Simulation summary

HSE06 gives Ti<sub>4</sub>W (space group R-3m) a DOS within ~0.2 eV of E<sub>F</sub> of 0.706 states/eV per atom.
r2SCAN predicts that HfTi<sub>2</sub>Zn (space group P4/mmm) has a DOS within ~0.2 eV of E<sub>F</sub> of 0.984 states/eV per atom, an orientationally averaged unscreened plasma frequency of 3.216 eV, a basal-plane Drude plasma energy ħω_p of 3.212 eV, an ω<sub>p</sub> ∥ c of 3.226 eV, a bulk resistivity × MFP, directional mean of 14.70 10⁻¹⁶ Ω m² and a basal-plane ρλ of 14.54 10⁻¹⁶ Ω m².
LDA predicts that Cd<sub>2</sub>WMoN<sub>4</sub> (space group P-6m2) has a DOS within ~0.2 eV of E<sub>F</sub> of 0.121 states/eV per atom.
BEEF-vdW gives Ti6AlSn (space group P4/mmm) a DOS within ~0.2 eV of E<sub>F</sub> of 1.167 states/eV per atom.
optB86b-vdW predicts that Ba<sub>2</sub>AuIn<sub>3</sub> (space group Cm) ((001) plane strained biaxially by -3%) has a DOS within ~0.2 eV of E<sub>F</sub> of 0.666 states/eV per atom.
optB88-vdW predicts that Mn3Ni (space group Pm-3m) (remark: doubtful) has a DOS within ~0.2 eV of E<sub>F</sub> of 1.327 states/eV per atom and a ⟨v<sub>F</sub>⟩ of 2.778 10⁵ m/s.
PBEsol gives CdCo2P2 (space group I4/mmm) (+1.5% biaxial strain in the (100) plane) a DOS within ~0.2 eV of E<sub>F</sub> of 0.615 states/eV per atom, a total energy per atom referenced to zero strain of 4.640 meV/atom and an average of the two in-plane principal stresses (tension taken as positive) of 3.714 GPa.
r2SCAN gives Ti (space group Pm-3n) a DOS within ~0.2 eV of E<sub>F</sub> of 1.442 states/eV per atom, a spin polarization near E<sub>F</sub> of -31.74 % and a maximum local spin moment of 0.794 μ_B.
SG4 gives MgSc<sub>2</sub>In (space group P4/mmm) a DOS within ~0.2 eV of E<sub>F</sub> of 0.893 states/eV per atom, a ⟨v<sub>F</sub>⟩ of 2.656 10⁵ m/s, a polycrystalline shear modulus in the Voigt-Reuss-Hill approximation of 38.15 GPa, a Hill Young's modulus E<sub>H</sub> of 95.30 GPa, a c<sub>11</sub> of 113.3 GPa and a c<sub>12</sub> of 18.73 GPa.
LDA (VWN) gives Co3Rh (space group Pm-3m) (on the lattice of Ir3Rh) a DOS within ~0.2 eV of E<sub>F</sub> of 1.525 states/eV per atom, a ⟨v<sub>F</sub>⟩ of 2.747 10⁵ m/s, a spin polarization near E<sub>F</sub> of -65.31 % and a maximum local spin moment of 1.951 μ_B.
LDA+SOC gives L12 PdAu3 (space group Pm-3m) (remark: doubtful) a DOS within ~0.2 eV of E<sub>F</sub> of 0.355 states/eV per atom and a ⟨v<sub>F</sub>⟩ of 7.603 10⁵ m/s.
mBEEF gives A15 V<sub>3</sub>Pb a DOS within ~0.2 eV of E<sub>F</sub> of 1.339 states/eV per atom.
LDA predicts that WTaSi<sub>2</sub> (space group P-6m2) (same cell size and shape as WMoSi<sub>2</sub>) has a DOS within ~0.2 eV of E<sub>F</sub> of 0.524 states/eV per atom and a ⟨v<sub>F</sub>⟩ of 4.791 10⁵ m/s.
r2SCAN predicts that BaCu2BP (space group I4mm) has a DOS within ~0.2 eV of E<sub>F</sub> of 0.426 states/eV per atom, an orientationally averaged unscreened plasma frequency of 4.174 eV, a basal-plane Drude plasma energy ħω_p of 4.799 eV, an ω<sub>p</sub> ∥ c of 2.492 eV, a bulk resistivity × MFP, directional mean of 15.71 10⁻¹⁶ Ω m² and a basal-plane ρλ of 12.16 10⁻¹⁶ Ω m².
HISS gives WTa2 (space group P-1) a DOS within ~0.2 eV of E<sub>F</sub> of 0.697 states/eV per atom.
OFR2 gives BaIr<sub>2</sub>Ni (space group R3m) a DOS within ~0.2 eV of E<sub>F</sub> of 1.029 states/eV per atom and a ⟨v<sub>F</sub>⟩ of 1.097 10⁵ m/s.